Calculated properties

hexagonal Ca₃AuIn₃Ge₂ in P-62m, (10-10)-oriented surface, 12.7 Å film by r2SCAN → density of states within about 0.2 eV of the Fermi energy 0.319 states/eV per atom
tetragonal V₅Al₃ in I-4m2, (100)-oriented surface, 9.2 Å film by PET-OMAD-S (machine-learned potential) → E_surf 2.22 J/m2
hexagonal Sc₃Ga₄Ge₂ in P-62m, (10-10)-oriented surface, 5.9 Å film by r2SCAN → density of states within about 0.2 eV of the Fermi energy 0.462 states/eV per atom
monoclinic ordered Hg₀.₁₂₅Zn₀.₈₇₅S in Cm, neutral Hg_Zn (site 1 of 7), 32-atom cell, from the pure elements by r2SCAN+D3(BJ)-ATM+SOC (remark: doubtful: it includes the strain energy of another functional's geometry) → E_f 1.53 eV
monoclinic WRuCu₂Al₆ in C2, Fe_Cu (14-fold site), 1 in 6 by PBEsol → substitutional energy -0.21 eV
monoclinic PdNi₂Ge₂ in Pm, (010)-oriented surface, 5.5 Å film by r2SCAN+rVV10 → E_surf 1.75 J/m2
Ir₂CoZn, thin film exposing the (110) face, about 8 Å thick, with Fe for the outermost Co by HSE06 → E_vac − EF 4.98 eV
L12 NbRu₃ by AM05 → density of states within about 0.4 eV of the Fermi energy 1.093 states/eV per atom